First-principles data

BaRhAsO$_6$ [P312]
functional: SOGGA
largest local spin magnetic moment μ$_{spin}$: 0.990 μB

FeCuC$_5$N$_6$O [I4mm], +2.4% equibiaxial strain in (001), other strain components zero
functional: WC
largest local spin magnetic moment μ$_{spin}$: 0.640 μB

TiV$_2$MoO$_6$ [R3], (11-20) in-plane biaxial strain of +2.4%
functional: DFT (r2SCAN)
remark: doubtful
largest local spin magnetic moment μ$_{spin}$: 1.726 μB
average in-plane stress (tensile positive): 6.936 GPa

V$_3$Cr [Fm-3m], lattice parameters set to V$_3$Mo values
functional: r2SCAN-L
remark: doubtful
largest local spin magnetic moment μ$_{spin}$: 0.573 μB

cubic MnZrF6 [Fm-3m]
functional: optB88-vdW+SOC
largest local spin magnetic moment μ$_{spin}$: 4.571 μB
highest atom-resolved orbital moment m$_L$ in absolute value: 0.002 μB

Ce$_6$IrO$_{12}$ [R-3]
functional: DFT (PBEsol)
remark: doubtful
largest local spin magnetic moment μ$_{spin}$: 0.459 μB

NiS$_2$ [Pa-3], lattice parameters set to AgS$_2$ values
functional: DFT (r2SCAN)
largest local spin magnetic moment μ$_{spin}$: 1.507 μB
expt.: unstrained NiS2 (phase not stated): ordered moment = 1.17 μB (for Ni, composite of 1.0 and 0.6 muB components, below weak-ferromagnetic transition, non-unique structure, neutron diffraction)

GdGa3O6 [R3]
functional: MGGAC
largest local spin magnetic moment μ$_{spin}$: 6.795 μB

BaCoS2O8 [C2/m]
functional: LDA+U
largest local spin magnetic moment μ$_{spin}$: 2.736 μB

SrIrF6 [R-3]
functional: hybrid DFT (HSE06)
largest local spin magnetic moment μ$_{spin}$: 0.632 μB

MgLa$_2$VO$_6$ [R-3]
functional: M06-SX
largest local spin magnetic moment μ$_{spin}$: 0.977 μB

Ni2Ag3 [R-3m]
functional: DFT (LDA)
remark: doubtful
largest local spin magnetic moment μ$_{spin}$: 0.212 μB

1T-VSe$_2$
functional: HISS
largest local spin magnetic moment μ$_{spin}$: 1.786 μB

Rb$_2$MoOBr$_5$ [I4mm]
functional: DD-PBE0
largest local spin magnetic moment μ$_{spin}$: 0.492 μB

Mn2CoAl [F-43m], +1% uniaxial strain along [001], other dimensions held
functional: mBJ
largest local spin magnetic moment μ$_{spin}$: 3.323 μB

MnAlF$_5$ [Immm], (100) in-plane biaxial strain of +0.8%
functional: DFT (PBEsol)
largest local spin magnetic moment μ$_{spin}$: 4.291 μB
total energy per atom referenced to zero strain: 1.109 meV per atom
average in-plane stress (tensile positive): 1.788 GPa
expt.: unstrained MnAlF5 (phase not stated): ordered moment = 4.05 μB (for Mn, 1.2 K)